Formula, Case, Method, Unrelaxed formation energy [eV], Change of net moment [μB]
magnesia (MgO), "V_Mg[0], magnesium-rich environment", r2SCAN, 9.92, 2